{"compound": "P-4m2 Si₃Ge with 7.5×10²⁰ B atoms/cm³ occupying 2.08% of the Si positions", "system": "ordered alloy, periodic array of neutral dopants, site beside 4 Si, at the undoped r2SCAN lattice, site symmetry -42m, no spin-orbit coupling", "method": "r²SCAN", "remark": "the same calculation in HSE06 missed its lab check; another form is close in energy, and other methods may prefer it", "theoretical change in the band gap on doping (between the host-like band edges) [eV]": -0.048}
{"compound": "aluminum arsenide", "system": "Ni_{Al} defect", "method": "HSE06", "remark": "this method missed its lab check on levels", "zero phonon line (electron capture at charge 0) [eV]": 1.55, "relaxation energy (electron capture at charge 0) [eV]": 0.21, "mean phonon energy (electron capture at charge 0) [meV]": 31, "lower bound on the Huang Rhys factor (electron capture at charge 0)": 6.8, "classical barrier to nonradiative capture (electron capture at charge 0) [eV]": 2.13, "emission peak if radiative (electron capture at charge 0) [eV]": 1.34}
{"compound": "low-density non-crystalline InGaZnO₄ (mass density 5.53 g/cm³)", "system": "O atom (bonded to 2 In and 1 Zn at 1.90 to 2.16 Å), defect-free, quenched sample 4", "method": "LAK on r2SCAN geometries", "remark": "such values missed their lab check; a learned potential made the glass", "quadrupole coupling C_Q of ¹⁷O [MHz]": 4.46}
{"compound": "Pca2₁ HfO₂ with 3.12% Ba on cation sites, compensated by vacancies on 1.56% of O sites", "system": "clamped to the polar phase's (001) plane at +3% biaxial strain, in its own lowest orientation, one quasi-random Hf31BaO63 cell", "method": "HSE06 on r2SCAN+rVV10 geometries", "remark": "not checked against measurements", "highest filled level relative to the polar Pca21 film's (aligned at the anions) [eV]": -0.16, "lowest empty level relative to the polar Pca21 film's (aligned at the anions) [eV]": 0.18}
{"compound": "wurtzite GaN with 50% Sc on the cation sublattice", "system": "(0001) film at -3% biaxial strain, one quasi-random Ga24Sc24N48 cell, single domain", "method": "GGA-PBEsol", "remark": "the same calculation in r2SCAN+rVV10 missed its lab check", "piezoelectric constant d33,f of a clamped film (along its normal) [pm/V]": 5.94}
{"compound": "Al₂O₃ (amorphous, 7.2 surface OH per nm²)", "system": "surface Al atom (bonded to 6 O; 2.0 Å below the adsorbate-free surface's top heavy atom) beside reacted HCl (split into Cl (on Al) and H (on O)), coverage 0.90 per nm²", "method": "r2SCAN+rVV10", "remark": "one small patch, and a learned potential made the glass; the surface is metastable, as it has a lower form; other products may be lower", "shortest bond length Al-O [Å]": 1.84, "longest bond length Al-O [Å]": 2.03}
{"compound": "oxygen-deficient m-Hf₀.₅Zr₀.₅O₂, S.G. P21/c, 1.56% of the oxygen sublattice vacant without charge compensation", "system": "clamped to the polar phase's (001) plane at -2% biaxial strain, in its own lowest orientation, one quasi-random Hf16Zr16O63 cell", "method": "r2SCAN+rVV10", "mean Born effective charge of Hf [e]": 5.24, "mean Born effective charge of Zr [e]": 5.14, "mean Born effective charge of O [e]": -2.64}
{"compound": "cleavage of the InH₂(CO)–H bond in gas-phase InH₃(CO)", "method": "ωB97M-V//ωB97X-D3(BJ)", "remark": "not checked against measurements", "bond dissociation energy at 0 K [eV]": 3.11}
{"compound": "In5Bi3", "space_group": "I4/mcm", "system": "r2SCAN structure", "method": "LAK", "remark": "without dispersion, so weakly bound layers or chains may lie too far apart", "ballistic conductance per area (across the (001) plane) [×10¹⁵ S/m²]": 0.320, "ballistic conductance per area (across the (100) plane) [×10¹⁵ S/m²]": 0.394, "ballistic conductance per area (across the (110) plane) [×10¹⁵ S/m²]": 0.383, "ballistic conductance per area (across the (101) plane) [×10¹⁵ S/m²]": 0.381, "ballistic conductance per area (across the (111) plane) [×10¹⁵ S/m²]": 0.384}
{"compound": "the reaction CHCC(C)CHCHC* → CHCCCHCHC* + C* on Ir(211)", "method": "rev-vdW-DF2", "remark": "this method missed its lab check; a much lower path may exist", "activation barrier from the adsorbed reactant [eV]": 1.60}
{"compound": "isolated neutral Mn–Ir atom pair", "system": "lowest electronic state found, relative to the separate atoms", "method": "scalar-relativistic CCSD(T)", "remark": "not checked against measurements; lacks spin-orbit coupling, which matters here; less sure, as one determinant describes the pair poorly", "interaction energy (1.8 Å apart) [eV]": 0.670}
{"compound": "t-ZrO₂:Ga (P42/nmc) with 6.25% Ga on the cation sublattice and 1.56% charge-compensating V_O on the O sublattice", "system": "clamped to the polar phase's (111) plane at +3% biaxial strain, in its own lowest orientation, one quasi-random Zr30Ga2O63 cell", "method": "r2SCAN+rVV10", "remark": "not checked against measurements; the tetragonal cell is distorted, and is tetragonal only on average", "shortest edge of the pseudocubic cell [Å]": 5.120, "middle edge of the pseudocubic cell [Å]": 5.127, "longest edge of the pseudocubic cell [Å]": 5.264}
{"compound": "the gas-phase reaction SnBr3 → SnBr2 + Br", "method": "a collision-limit estimate on PBE0-D3(BJ)", "remark": "not checked against measurements", "log10 of an upper bound on the high-pressure rate constant in s⁻¹ (200 °C)": -0.3, "log10 of an upper bound on the high-pressure rate constant in s⁻¹ (300 °C)": 2.7, "log10 of an upper bound on the high-pressure rate constant in s⁻¹ (400 °C)": 4.7}
{"compound": "isolated neutral Cs–Ir atom pair", "system": "lowest electronic state found, relative to the separate atoms", "method": "scalar-relativistic MP2", "remark": "not checked against measurements", "interaction energy (0.45 Å apart) [eV]": 6199.7, "interaction energy (0.5 Å apart) [eV]": 4478.1, "interaction energy (0.9 Å apart) [eV]": 538.3, "interaction energy (1 Å apart) [eV]": 338.6, "interaction energy (1.1 Å apart) [eV]": 213.6}
{"compound": "clean Cu(111) surface", "system": "N atom (bonded to 2 O) of intact adsorbed NO2, coverage 1.14 per nm²", "method": "r2SCAN+rVV10", "bond length N-O [Å]": 1.25, "height above the adsorbate-free surface's top heavy atom [Å]": 2.7}
{"compound": "4H-silicon carbide", "space_group": "P6₃mc", "system": "B_{Si}–Cl_{C}, 4H polytype, charge +2, Cs symmetry, atom: the defect's B, with 3 C as neighbours", "method": "RPBE at r2SCAN's lattice", "single-atom (Einstein) wavenumber (stiffest axis, with all other atoms held) [cm-1]": 753}
{"compound": "ZrO2", "space_group": "P42/nmc", "system": "Ce on Zr's site, with the pure elements as reservoirs", "method": "r2SCAN with HSE06 band edges", "remark": "not checked against measurements", "formation energy with Fermi level in mid gap [eV]": 0.51, "most stable charge with Fermi level in mid gap [e]": 0.00}
{"compound": "α-calcium fluoride", "system": "V_{Ca}–V_{F}, charge -1, atom: Ca with 8 F at 2.25 to 2.42 Å, 3.8 Å from the defect", "method": "r2SCAN ΔSCF", "remark": "such values missed their lab check, which had only other elements", "core-level Ca 2p binding-energy shift (relative to the perfect crystal) [eV]": -0.72, "initial-state part of the Ca 2p shift (relative to the perfect crystal) [eV]": -0.71, "final-state (screening) part of the Ca 2p shift (relative to the perfect crystal) [eV]": -0.01}
{"compound": "interstitial H near the SiO₂/Si₀.₅Ge₀.₅(001) interface, with Si₀.₅Ge₀.₅ strained to match Si", "system": "5.6 Å into the amorphous SiO2 from interface 1, bonded to 1 O at charge +1, bonded to 1 Si at charge -1", "method": "r²SCAN", "remark": "one site in one model; its depth differs with its charge; the same calculation in HSE06 missed its lab check", "transition level above valence band of Si0.5Ge0.5 (+1/-1) [eV]": 0.13}
{"compound": "the gas-phase reaction [Sr(OMe)2]2 → 2 Sr(OMe)2", "method": "a collision-limit estimate on PBE0-D3(BJ)", "remark": "not checked against measurements", "log10 of an upper bound on the high-pressure rate constant in s⁻¹ (200 °C)": -5.4, "log10 of an upper bound on the high-pressure rate constant in s⁻¹ (300 °C)": -1.0, "log10 of an upper bound on the high-pressure rate constant in s⁻¹ (400 °C)": 2.1}
{"compound": "substitutional Hf at a lattice site 2.2 Å below the stepped Rh(211) surface", "method": "BEEF-vdW on rescaled rev-vdW-DF2 geometries", "remark": "the same calculation in rev-vdW-DF2 missed its lab check on pure metals", "substitution energy (Hf taken from solid Hf, Rh returned to solid Rh) [eV]": -2.83, "segregation energy (from the like site 4.5 Å deep, negative if this site is favored) [eV]": -0.53}
{"compound": "gas-phase dissociation BMe2(NH3) → BMe2 + NH3", "method": "PBE0-D3(BJ)//ωB97X-D3(BJ)", "remark": "not checked against measurements", "bond dissociation energy at 0 K [eV]": 0.90}
{"compound": "(101̄0) surface of β-Si₃N₄ terminated by NH₂ (4.5 nm⁻²) and NH (4.5 nm⁻²)", "system": "etch step (*N)3Si(OH) + H2O(g) → (*N)2Si(OH)2 + *NH (H2O breaking the Si-N back bond), 1.32 nm² cell", "method": "HSE06-D3(BJ)//r2SCAN+rVV10 with a ωB97M-V cluster correction", "remark": "not checked against measurements", "adsorption energy before reaction (negative if bound) [eV]": -0.60}
{"compound": "clean Mo(110) surface", "system": "MoO2Cl2 adsorbed on a full inhibitor layer of hexafluoroacetylacetone (enol) (bound by Hhfac → C5HO2F6* + ½ H2; 2.6 per nm²), less one molecule per cell,, 1.54 nm² cell", "method": "transition-state theory on r2SCAN+rVV10", "remark": "not checked against measurements; with estimated vibrations", "Arrhenius activation energy of molecular desorption (400 °C) [eV]": 3.87, "log10 of the prefactor of molecular desorption in s⁻¹ (400 °C)": 18.2, "log10 of the rate constant of molecular desorption in s⁻¹ (250 °C)": -19.2, "log10 of the rate constant of molecular desorption in s⁻¹ (400 °C)": -10.8, "log10 of the rate constant of molecular desorption in s⁻¹ (550 °C)": -5.6}
{"compound": "NiAl", "space_group": "Pm-3m", "system": "interstitial O, another low site, O next to 3 Al and 2 Ni, 1.47 Å from the nearest ideal Ni site", "method": "PBEsol on rescaled r2SCAN geometries", "remark": "not checked against measurements", "relative energy (above r2SCAN's most stable site, which has O next to 2 Al and 2 Ni; without zero-point energy) [eV]": 0.04}
{"compound": "isolated neutral Na–Pb atom pair", "system": "lowest electronic state found, the interaction energy over the bare nuclei's repulsion", "method": "scalar-relativistic r2SCAN", "remark": "not checked against measurements; lacks spin-orbit coupling, which matters here", "screening function (2.6 Å apart)": -0.000211}
{"compound": "the aqueous cleavage of the Al-N bond of [Al(OH)3-NH2]⁻ (a cluster model of AlN in an alkali) by acid hydrolysis with H3O⁺", "system": "3 further explicit waters, etchant at 1 mol/L, hydrolysis", "method": "LC-ωPBE-D3(BJ)/SMD//B3LYP-D4", "remark": "this method missed its lab check; the metal has fewer neighbors than in many solids, so may react far more easily than its film; the metal may hold too few waters; ωB97M-V's barriers on metals are below measured ones", "Gibbs energy barrier at 25 °C (largest rise from the reactants or any minimum reached first) [kJ/mol]": 31.1, "log10 of the Eyring rate per bond in s⁻¹ (25 °C, 1 mol/L of etchant)": 7.3}
{"compound": "Si-O cleavage by aqueous HF/CH3COOH in a Si(OH)F₂-OSiH₃ cluster representing SiO₂", "system": "3 further explicit waters, etchant at 1 mol/L, its parts already together, associative path", "method": "ωB97M-V/SMD//B3LYP-D4", "remark": "this method missed its lab check; the change with temperature is unreliable", "Gibbs energy barrier at 80 °C (largest rise from the reactants or any minimum reached first) [kJ/mol]": 48.8, "log10 of the Eyring rate per bond in s⁻¹ (80 °C, 1 mol/L of preassociated etchant)": 5.6}
{"compound": "C54 titanium disilicide", "system": "Au–vacancy pair moving on the Ti sublattice, path: the lowest for long-range travel along one line", "method": "RPBE", "remark": "a rival form or path lies close; not checked against measurements", "lowest principal value of the saddle's elastic dipole less the ground state's orientation average (positive if it expands the crystal) [eV]": 0.3, "middle principal value of the saddle's elastic dipole less the ground state's orientation average (positive if it expands the crystal) [eV]": 6.4, "highest principal value of the saddle's elastic dipole less the ground state's orientation average (positive if it expands the crystal) [eV]": 16.9}
{"compound": "amorphous indium-zinc oxide (1:3 In:Zn)", "system": "O atom (bonded to 1 In and 3 Zn; 3.89 Å from the defect) at interstitial H (charge -1; as a hydroxyl; nearest metals Zn at 2.2 Å, Zn at 2.4 Å, Zn at 2.4 Å, In at 2.6 Å and Zn at 2.7 Å)", "method": "LAK on r2SCAN geometries", "remark": "such values missed their lab check; a learned potential made the glass; it may ionize in a larger cell; metals trap two of the electrons, and in HSE06 such forms are almost never as stable as charge +1; includes a lasting rearrangement of the glass", "quadrupole coupling C_Q of ¹⁷O [MHz]": -3.28}
{"compound": "Zr(NMe2)4 adsorbed on Ru(0001), with a quarter layer of O in hcp hollows (2×2)", "system": "coverage 0.99 per nm², intact", "method": "r2SCAN+rVV10", "net Bader charge on the adsorbate [e]": 0.31, "work function change on adsorption [eV]": -1.44}
{"compound": "AlH2(N(CH3)2) adsorbed on Al/Ir-terminated IrAl(110)", "method": "r2SCAN+rVV10//rev-vdW-DF2", "remark": "the same calculation in rev-vdW-DF2 missed its lab check on binding energies; a bond is so stretched that an adsorbate may be little more than its pieces", "harmonic free energy of adsorption at 10 Pa (200 °C) [eV]": -3.01, "harmonic free energy of adsorption at 10 Pa (300 °C) [eV]": -2.76, "harmonic free energy of adsorption at 10 Pa (400 °C) [eV]": -2.51}